Calculated properties

Task: estimate the PBEsol result for NbHf3Sr4O12 (P-1).
Answer: energy of mixing from SrHfO3 and SrNbO3 in the Pnma structure 26.71 meV/atom